formula  space group  method  cell volume per atom [Å³/atom]
NaLaO2  I41/amd  PBE  16.7
In2O6W  P4_2/mnm, No. 136  r2SCAN  12.3